{"compound": "CsTlO2", "space_group": "R-3m, #166", "system": "biaxial ε∥ = -2.25%, (0001) plane", "method": "DFT-PBEsol", "static dielectric constant": 15.8}
{"compound": "Mg2SiTe4", "space_group": "I-42m", "method": "r²SCAN+D4", "static dielectric constant": 8.0}
{"compound": "Sr6ZrO8", "space_group": "Fm-3m, #225", "system": "uniaxial [111] strain of +4.5%, laterally clamped", "method": "DFT (r2SCAN)", "static dielectric constant": 16.4}
{"compound": "MgSc2GeN4", "space_group": "I-42m, #121", "system": "lattice fixed to that of MgSc2SiN4", "method": "DFT (r2SCAN)", "static dielectric constant": 10.3}
{"compound": "Mg6S2Te3Se", "space_group": "Cm, #8", "method": "DFT (r2SCAN)", "static dielectric constant": 7.2}
{"compound": "Na2CaGeCl6", "space_group": "R3, #146", "system": "under an applied pressure of 0.5 GPa", "method": "DFT (r2SCAN)", "static dielectric constant": 13.3}
{"compound": "CsHS (cesium bisulfide)", "space_group": "R3m, #160", "method": "DFT (r2SCAN)", "static dielectric constant": 6.2}
{"compound": "NiAs-type magnesium telluride", "system": "biaxial ε∥ = +1.5%, (11-20) plane", "method": "AM05", "static dielectric constant": 20.5, "measured": "unstrained MgTe (β, wurtzite, P63mc): static permittivity = 6.1"}
{"compound": "InAlN2", "space_group": "P-4m2, #115", "system": "under an applied pressure of 1.5 GPa", "method": "DFT-PBEsol", "remark": "doubtful", "static dielectric constant": 10.8}
{"compound": "CsRbSe2", "space_group": "Pmc21", "method": "DFT-PBEsol", "static dielectric constant": 8.6}
{"compound": "Cd3S2Te", "space_group": "Cmc2_1, #36", "method": "DFT (r2SCAN)", "static dielectric constant": 9.8}
{"compound": "MgY4Se7", "space_group": "Cm, #8", "system": "+3% [010] uniaxial strain", "method": "DFT-PBEsol", "remark": "doubtful", "static dielectric constant": 21.1}